Simulation summary

formula; symmetry; case; functional; remark; result
Sc6O; P-31m, no. 162; 1 GPa; r2SCAN meta-GGA; without LO-TO splitting; highest zone-center phonon 368 cm⁻¹
In3AlN3Sb; Pmm2; -; DFT-LDA; -; calculated band gap 0.00 eV
LiFeF6; R-3, no. 148; constrained to the LiOsF6 lattice; GGA-PBEsol; -; magnetic moment 0.38 μB per atom
BaSeBr; Immm, no. 71; -; GLLB-SC; -; calculated smallest direct gap 3.242 eV